Task: estimate the vdW-DF-C09 result for a film, in (11-20) orientation, of Y2PtTe (~12 Å thick, indexed on the ordered crystal's axes) (remark: doubtful: the average over energy may be far from the value at the Fermi level itself, and can even change the other way).
Answer: density of states within about 0.2 eV of the Fermi level 0.380 states/eV per atom

Q: What does WC give for a film, in (100) orientation, of Pd2Au2Bi (approximately 14 Å thick, indexed in the ordered unit cell, with Ag on the outermost Au sites)?
A: The density of states within about 0.2 eV of the Fermi level is 0.490 states/eV per atom.